| compound | space group | theory | remark | result |
|---|---|---|---|---|
| orthorhombic ordered Hf₀.₂₅Ti₀.₇₅O₂ | C222, #21 | DFT-PBEsol | - | volume per atom 12.0 Å³/atom |
| orthorhombic Ag1 Ni5 | Cmmm, #65 | DFT-HSE06 | doubtful: the cell isn't fully relaxed | near-Fermi-level density of states (DOS, window half-width ≈ 0.4 eV) 0.283 states/eV per atom; degree of spin polarisation around E_F -23.51 %; maximum local spin moment 1.051 μB |